Calculated properties

AM05 gives B11 TiCu an electronic DOS in a window of about ±0.2 eV centered on the Fermi energy of 0.594 states/eV per atom, an average band velocity magnitude at E_F of 3.998 10⁵ m/s and an energy difference ΔE with respect to the P-6m2 phase of -254.1 meV/atom.